DFT results

wurtzite BeO (space group P63mc), Br on O's site | DFT-HSE06 | distance from the Br atom to its nearest neighbour, Be (charge +1) 2.05 Å | displacement of the Br atom from the lattice site (charge +1) 0.04 Å | distance from the Br atom to its nearest neighbour, Be (charge -1) 2.03 Å | displacement of the Br atom from the lattice site (charge -1) 0.06 Å